First-principles data

Sn3GeTe4 (R3m, no. 160), temperature: 600, bands: hse06, carriers: electrons, doping: 19 by strained cells' stresses (r2SCAN) → longitudinal modulus used as AMSET input 55 GPa
MgNb2Si2 (P4/mbm) by DFT (r2SCAN) → E_form -0.48 eV atom⁻¹
BeSiB2As4 (I-4, no. 82) by DD-RSH-CAM with spin-orbit coupling → calculated band gap 1.30 eV
Ge7Si (P-43m, no. 215) by r2SCANh → electronic dielectric constant 14.40, min ω_opt(Γ) 86 cm^-1, maximum zone-center phonon frequency with LO-TO splitting 394 cm^-1
ErCuO2 (R-3m) by r2SCAN+U (remark: 4f moments left out) → total magnetic moment per atom 0.00 μB per atom
CsRbCd2MnTe4 (Ima2, no. 46) by r2SCAN+rVV10 → total magnetic moment per atom 0.00 μB per atom
AlTaO4 (Pbcn) by DFT (r2SCAN) → total magnetic moment per atom 0.00 μB per atom
LiPr4Ga12 (Im-3m, no. 229) by DFT (r2SCAN) → E_form -0.56 eV atom⁻¹
Al5SiP4 (R3m, no. 160) by r2SCAN, from the optical spectrum → ωp,intra 2.71 eV
InGa2AlBi2Sb2 (Fmm2) by Meep, on r2SCAN → WGP extinction ratio at 365 nm 53.1 dB, transmission of the wire grid at 365 nm 59 %
KPS2 (Cc, no. 9) by DD-r2SCANH → calculated band gap 4.26 eV
NaZnAlS3 (Pmn2_1, no. 31) by DFT (r2SCAN) → total magnetic moment per atom 0.00 μB per atom